We ran r²SCAN on Zn4SeS2Te [I-4] (+2% biaxial strain in the (100) plane) and found that its static permittivity is 9.8. We ran r2SCAN+D3(BJ) on wurtzite aluminum nitride [#186] (strained +2.25% in shear between [0001] and [11-20]) and found that its static permittivity is 8.1. In the lab, unstrained AlN (P63mc) shows a static permittivity of 9. We ran PBEsol on SrB2PtO6 [#148] and found that its static permittivity is 8.7. When Rb2PdF3Cl [#38] is calculated with r²SCAN, the static permittivity is 4.9. We ran r²SCAN on ordered Mg0.5Zn0.5O [#166] and found that its static permittivity is 15.7. We ran PBEsol on Ba2MgB2O6 [#166] and found that its static permittivity is 12.2. We ran LDA on Na3TeF [Pm-3m] (at 6 GPa) and found that its static permittivity is 7.6. We ran r²SCAN on KInO2 [#194] ((11-20) in-plane biaxial strain of +1%) and found that its static permittivity is 9.9. When YGa2AlN4 [Pmm2] (on the lattice of ScGa2AlN4) is calculated with r2SCAN+D3(BJ), the static permittivity is 10.4. We ran PBEsol on Ga2SeS2 [Imm2] (remark: doubtful) and found that its static permittivity is 10.6. When AlP [P42/mnm] (+1.5% biaxial strain in the (100) plane) is calculated with r2SCAN+D3(BJ)-ATM, the static permittivity is 9.5. Measurements on unstrained AlP (zincblende, F-43m) find a static permittivity of 9.8. When La2CdPbO4Br2 [#38] is calculated with PBEsol, the static permittivity is 17.5. When Sc2AlF9 [#164] ((0001) in-plane biaxial strain of -1.6%) is calculated with r2SCAN+D3(BJ)-ATM, the static permittivity is 6.4. When copper thiophosphate [#31] ((001) in-plane biaxial strain of -1.6%) is calculated with r²SCAN, the static permittivity is 9.8. When CsRbOsO4 [#82] is calculated with PBEsol, the static permittivity is 5.2. We ran PBEsol on Zr2TiPt3GeSi2 [#44] and found that its static permittivity is 21.6.